TiSi₂ in #70, freestanding 2.98-nm-thick (001)-oriented thin film, with a the shortest axis and c the longest, 14 atomic layers, with 5.1 F atoms/nm² adsorbed in an ordered layer on the top face, 300 K, current along [1-10], by projection on atomic spheres by r2SCAN → share of the ballistic conductance (layer 12 from the top, Ti/Si) 6.4 %, share of the ballistic conductance (layer 13 from the top, Ti/Si) 5.9 %, share of the ballistic conductance (layer 14 from the top, Ti/Si) 10.5 %